First-principles data

When Ni4Ag3In3 (P2/m) is calculated with HISS, the theoretical electronic band gap is 0.00 eV.

When tetragonal Ni4Pt4CoFe (P4mm, No. 99) is calculated with DFT (r2SCAN), the cell parameter a is 2.700 angstrom, the unit-cell parameter c is 17.59 angstrom, the density is 14.63 g/cm³ and the mean NN distance is 2.572 angstrom.

We ran vdW-DF2 on trigonal GaCrF6 (P3, No. 143) and found that its maximum local spin moment is 2.768 μ_B.

We ran DFT (PBEsol) on monoclinic Ag2AuSe2 (C2/m, No. 12) and found that its volume is 22.1 A^3/atom.

We ran rVV10 on rhombohedral PbAs2S4 (R-3m, No. 166) and found that its theoretical Eg (direct) is 0.943 eV.

When orthorhombic GaIn5As3Sb3 (Pmm2, No. 25) (+1.5% biaxial strain in the (100) plane) is calculated with DFT (r2SCAN), the longest center-to-vertex distance in the As coordination polyhedron is 2.703 angstrom and the strain perpendicular to the (100) plane is -0.937 %.

When Cd4MgHgSe4Te2 (Pmm2) (at 6 GPa) is calculated with hybrid DFT (HSE06), the theoretical electronic band gap is 1.38 eV.

When orthorhombic HfGe (Pnma, No. 62) is calculated with DFT (r2SCAN), the volume is 18.2 A^3/atom.

We ran DFT (PBEsol) on trigonal Be2Cd2SeTe3 (P3m1, No. 156) (remark: doubtful) and found that its static dielectric constant κ is 11.0.

When orthorhombic Zr2PbBaO6 (Amm2, No. 38) is calculated with SevenNet-l3i5 (machine-learned potential), the lowest optical-branch frequency at the BZ center (negative for an imaginary mode) is 45.88 cm^-1.

When monoclinic InAlPSb (Pm, No. 6) is calculated with MS-B86bl (remark: doubtful: it includes the strain energy of another functional's geometry), the enthalpy of formation is -0.23 eV/atom.

When L12 In3U is calculated with HISS (remark: not the ground state), the magnetic moment per atom is 0.74 μB/atom.

We ran DFT (r2SCAN) on monoclinic Y5Te7 (C2/m, No. 12) and found that its enthalpy of formation is -1.66 eV/atom.

When monoclinic MgPb3TeSSe2 (C2/m, No. 12) is calculated with MACE-MPA-0 (machine-learned potential), the volume is 28.6 A^3/atom.

When Pb2Ag2Bi2Se3S3 (Pm) is calculated with MACE-MPA-0 (machine-learned potential), the K0 is 27 GPa.

We ran BLYP+D3 on Cd3MgS2Te2 (Pmm2) (+1.6% biaxial strain in the (100) plane, other dimensions held) and found that its conduction-band effective mass is 0.11 m0.